Calculated properties

When the ordered K₂.₅Li₀.₅Sb (112̄0) surface (space group R3̄m) (11.9 Å thick film) is calculated with HISS, the electron affinity χ is 2.16 eV.